With SG4, we obtain for Ge1 Ir1 Ta1 in F-43m, #216 a relative permittivity εr (electronic contribution, averaged over directions) of 18.15, a direction-averaged n(0) of 4.260 and an optical anisotropy Δn (ne − no) of 0.000.
Calculations on Al1 Ga3 Mg2 S4 Se4 in P1, #1 with DFT-PBEsol yield a relative permittivity εr (electronic contribution, averaged over directions) of 5.905 and a direction-averaged n(0) of 2.430.
With DFT-r2SCAN, we obtain for Al1 Sb1 in F-43m, #216 a relative permittivity εr (electronic contribution, averaged over directions) of 10.22, a direction-averaged n(0) of 3.197 and an optical anisotropy Δn (ne − no) of 0.000. In the lab, it shows an electronic permittivity of 10 (300 K) and a refractive index of 3.4 (approximate).
Calculations on NaIn2BiI6 in R3 with N12 yield a relative permittivity εr (electronic contribution, averaged over directions) of 5.096 and a direction-averaged n(0) of 2.257.
With DFT-PBEsol, we obtain for Cs1 Pd2 Rb3 Se4 in Cm, #8 a relative permittivity εr (electronic contribution, averaged over directions) of 6.520 and a direction-averaged n(0) of 2.554.
With DFT-PBEsol, we obtain for Ag6 As1 P1 S6 in R3, #146 a relative permittivity εr (electronic contribution, averaged over directions) of 9.244 and a direction-averaged n(0) of 3.040.
Calculations on Rb2PdH4 in I4/mmm with DFT-PBEsol yield a relative permittivity εr (electronic contribution, averaged over directions) of 2.875, a direction-averaged n(0) of 1.696 and an optical anisotropy Δn (ne − no) of -0.046.
With DFT-PBEsol, we obtain for Al1 In3 Pt4 Ta4 in P-43m, #215 (remark: doubtful) a relative permittivity εr (electronic contribution, averaged over directions) of 21.80 and a direction-averaged n(0) of 4.669.
With PBEsol+D3(BJ), we obtain for As2 Mg1 O6 in P-31m, #162 a relative permittivity εr (electronic contribution, averaged over directions) of 3.604, a direction-averaged n(0) of 1.898 and an optical anisotropy Δn (ne − no) of -0.216.
Calculations on Sn4S7O in R3m with DFT-PBEsol (remark: doubtful) yield a relative permittivity εr (electronic contribution, averaged over directions) of 7.098 and a direction-averaged n(0) of 2.664.
With DFT-PBEsol, we obtain for cubic perovskite KCdF₃ a relative permittivity εr (electronic contribution, averaged over directions) of 2.344, a direction-averaged n(0) of 1.531 and an optical anisotropy Δn (ne − no) of 0.000. Experiment gives KCdF3 (Pnma) a refractive index of 1.46 (at 589 nm).
Calculations on K3 Nb1 O2 Se2 in Fmm2, #42 with DFT-PBEsol yield a relative permittivity εr (electronic contribution, averaged over directions) of 3.223 and a direction-averaged n(0) of 1.795.
With DFT-PBEsol, we obtain for La3 Lu1 O6 in Cm, #8 a relative permittivity εr (electronic contribution, averaged over directions) of 4.834 and a direction-averaged n(0) of 2.199.
With DFT-PBEsol, we obtain for Ca3 P3 S1 Te2 Y3 in Cm, #8 (remark: doubtful) a relative permittivity εr (electronic contribution, averaged over directions) of 10.15 and a direction-averaged n(0) of 3.187.
With DFT-PBEsol, we obtain for Sn4SeSTe2 in Pm (remark: doubtful) a relative permittivity εr (electronic contribution, averaged over directions) of 28.41 and a direction-averaged n(0) of 5.330.
With DFT-PBEsol, we obtain for Li3 Na1 O4 in Cm, #8 a relative permittivity εr (electronic contribution, averaged over directions) of 2.789 and a direction-averaged n(0) of 1.670.